Computed values

Sr6Rh5O15 (R32) by DFT (r2SCAN) => distance to the next valence band of its spin 0.12 eV
LaCuO3 (P4/mbm) by DFT (r2SCAN) => distance to the next valence band of its spin 0.00 eV
dicalcium manganate (Pbam) by r²SCAN+U => distance to the next valence band of its spin 0.02 eV
NiIrSe6 (P-1) by DFT (r2SCAN) => distance to the next valence band of its spin 0.20 eV
Ba2FeInO5 (Imma) by r²SCAN+U => distance to the next valence band of its spin 0.00 eV
Co(NH3)2Cl2 (C2/m) by r²SCAN+U+rVV10 => distance to the next valence band of its spin 0.00 eV
Rb4K2Fe2O5 (C2/m) by r²SCAN+U => distance to the next valence band of its spin 0.00 eV
Tl3MoBr2Cl6 (P-1) by r²SCAN+U+rVV10 => distance to the next valence band of its spin 0.22 eV